Q: What does PBEsol give for Lu2ScAlO6 (space group P4/mmm)?
A: The cell volume per atom is 11.0 Å3/atom.

Task: estimate the rev-vdW-DF2 result for the tin platinum selenide Sn3PtSe8 (space group No. 164) (biaxially strained by -1.6% in the (0001) plane).
Answer: cell volume per atom 24.4 Å3/atom

Task: estimate the PBEsol result for TiHfCN (space group No. 123) (biaxially strained by -2.4% in the (100) plane).
Answer: cell volume per atom 10.5 Å3/atom

Q: What does SevenNet-l3i5 (machine-learned potential) give for ordered Ta0.75Nb0.25C (space group No. 221) (biaxially strained by +0.8% in the (001) plane)?
A: The cell volume per atom is 11.4 Å3/atom.